| Crystal | Symmetry | System | Method | Remark | Result |
|---|---|---|---|---|---|
| AgRbSiF6 | P312, #149 | neutral native silicon interstitial, 27-atom cell | DFT (PBEsol) | doubtful | theoretical largest energy gap near the Fermi level 1.288 eV |
| CrLiCs2I6 | P-3m1, #164 | - | DD-r²SCANH | - | theoretical largest energy gap near the Fermi level 2.591 eV; theoretical E_gap (HOMO-LUMO) 2.591 eV; largest local magnetic moment (spin contribution) 3.355 μ_B |
| Be2HgZn3Te6 | Cm | - | HSE06 hybrid DFT | - | theoretical largest energy gap near the Fermi level 1.908 eV; theoretical E_gap (HOMO-LUMO) 1.908 eV |
| NbTlOF4 | C2, #5 | germanium on the niobium site, 1 in 4 | GW (G₀W₀@r²SCAN) | doubtful | theoretical largest energy gap near the Fermi level 4.347 eV |
| SnHfPb2O6 | R3, #146 | - | DD-PBE0 | - | theoretical largest energy gap near the Fermi level 4.333 eV; theoretical E_gap (HOMO-LUMO) 4.333 eV |
| ZrHfSe3Te | C2/m, #12 | neutral selenium vacancy (next to 2 Hf and 1 Zr), 36-atom cell | HSE06+D3(BJ) | doubtful: the moment doesn't fit the electron count, so bands are partly filled on this k-mesh | theoretical largest energy gap near the Fermi level 0.468 eV; theoretical E_gap (HOMO-LUMO) 0.000 eV; total spin magnetic moment of the cell 0.501 μ_B; largest local magnetic moment (spin contribution) 0.057 μ_B |
| ZnAl2O4 spinel | Fd-3m | Cd substituting for Al, 1 in 16 | DFT (PBEsol) | - | theoretical largest energy gap near the Fermi level 3.284 eV; theoretical E_gap (HOMO-LUMO) 0.000 eV |
| GaAl7Sb8 | P3m1 | Sn substituting for Al (site 3 of 7), 1 in 21 | HSE06 hybrid DFT | doubtful: a missing or small moment may come from starting with too little spin, or none | theoretical largest energy gap near the Fermi level 0.826 eV; theoretical E_gap (HOMO-LUMO) 0.000 eV |